First-principles data

1. bare Cu(111) versus bare amorphous HfO2, initial uptake of (cyclopentadienyl)tris(dimethylamido)hafnium with no inhibitor, precursor at 10 Pa: transition-state theory on r2SCAN+rVV10 (no better than guessing on published processes) (remark: this method missed its lab check on sticking probabilities; first steps on ideal surfaces, not a film's selectivity; one patch of a glass that a learned potential made; this approach missed its lab check on selectivity; uptake on Cu(111) may be too high; uptake on bare HfO2 may be too high) log10 of the uptake rate on Cu(111) over that on bare HfO2 (150 °C) 0.0, log10 of the uptake rate on Cu(111) over that on bare HfO2 (250 °C) -0.1, log10 of the uptake rate on Cu(111) over that on bare HfO2 (350 °C) -0.8